Calculated properties

| Crystal | Symmetry | System | Theory | Remark | Computed E<sub>g</sub> [eV] |
|---|---|---|---|---|---|
| orthorhombic Rb<sub>3</sub>Bi<sub>2</sub>SbF<sub>12</sub> | Pna2<sub>1</sub> | - | HSE06 hybrid DFT | - | 5.84 |
| orthorhombic SiSe | Cmc2<sub>1</sub> | start: r²SCAN | GW (G0W0 from r²SCAN) | - | 1.29 |
| trigonal Hf<sub>2</sub>O | P-3m1 | - | DFT (PBEsol) | - | 0.00 |
| monoclinic Pd<sub>4</sub>Au<sub>5</sub> | C2/m | - | r2SCAN meta-GGA | - | 0.00 |
| trigonal GeSi<sub>2</sub> | P-3m1 | - | HSE06 hybrid DFT | - | 1.07 |
| tetragonal HgZnSi<sub>2</sub>As<sub>4</sub> | I-42m | - | HSE06 hybrid DFT | - | 0.36 |
| Ga2As2H2ICl | P3m1 | - | HSE06+D3 | - | 1.43 |
| PbGe2O6 | P-31m | - | DD-r²SCANH with spin-orbit coupling | - | 2.27 |
| tolovkite (IrSbS) | P2<sub>1</sub>3 | - | HSE06 hybrid DFT | - | 2.20 |
| TlYTe2 | R-3m | - | HSE06 hybrid DFT | - | 1.03 |
| olivine-type Mn<sub>2</sub>GeTe<sub>4</sub> | - | - | HSE06 hybrid DFT | - | 0.15 |
| triclinic B<sub>2</sub>P<sub>2</sub>O<sub>7</sub>F<sub>2</sub> | P1 | - | GW (G0W0 from r²SCAN) | - | 11.12 |
| orthorhombic Mg<sub>2</sub>ZnS<sub>3</sub> | Imm2 | - | HSE06 hybrid DFT | - | 4.08 |
| triclinic Be<sub>6</sub>Al<sub>6</sub>C<sub>3</sub>Se<sub>5</sub>S<sub>4</sub> | P1 | - | HSE06 hybrid DFT | - | 2.50 |
| triclinic CdSnP<sub>8</sub> | P-1 | - | r²SCANh | - | 0.24 |
| monoclinic ZnGaSnAs<sub>3</sub> | P2<sub>1</sub> | - | HSE06 hybrid DFT | - | 0.81 |
| monoclinic Li<sub>2</sub>MgNb<sub>4</sub>O<sub>8</sub> | P2/m | - | DD-r²SCANH with spin-orbit coupling | - | 2.43 |
| orthorhombic Li<sub>2</sub>TiO<sub>3</sub> | Fddd | - | r²SCAN+U | - | 3.60 |
| rhombohedral RbCu<sub>3</sub>Se<sub>2</sub> | R-3m | - | HSE06 hybrid DFT | - | 0.98 |
| ZnBeS2 | P-4m2 | - | HSE06 hybrid DFT | - | 4.12 |
| orthorhombic Si<sub>2</sub>ON<sub>2</sub> | Cmc2<sub>1</sub> | - | HSE06 hybrid DFT | - | 6.60 |
| tetragonal Cs<sub>4</sub>Cd<sub>2</sub>GeSiTe<sub>8</sub> | P-42m | - | r²SCAN+rVV10 | - | 1.17 |
| monoclinic NaCaSnBrCl<sub>4</sub> | Cm | - | HSE06 hybrid DFT | - | 2.71 |
| trigonal CaMg<sub>2</sub>Bi<sub>2</sub> | P-3m1 | - | G0W0 with spin-orbit coupling | - | 0.94 |
| monoclinic Lu<sub>2</sub>CuMnO<sub>6</sub> | P2<sub>1</sub>/c | - | r²SCAN+U | - | 1.20 |
| cubic TbTeF | P2<sub>1</sub>3 | - | DD-r²SCANH | 4f levels left out | 3.76 |
| tetragonal Ga<sub>2</sub>Te | P4<sub>1</sub>2<sub>1</sub>2 | - | r²SCANh | - | 0.60 |
| AlV3O9 | C2/c | - | r²SCAN+U | - | 2.79 |
| orthorhombic ScGaTi<sub>2</sub>Ta<sub>2</sub>O<sub>12</sub> | Cmm2 | - | r2SCAN meta-GGA | - | 2.73 |
| tetragonal Sm<sub>4</sub>Si<sub>2</sub>O<sub>7</sub>Se<sub>3</sub> | I4<sub>1</sub>/amd | - | r²SCANh | 4f levels left out | 3.41 |
| rhombohedral Na<sub>3</sub>Au<sub>5</sub>S<sub>4</sub> | R-3m | - | HSE06 hybrid DFT | - | 3.21 |
| hexagonal CsPbSb | P6<sub>3</sub>mc | - | HSE06 hybrid DFT | - | 0.71 |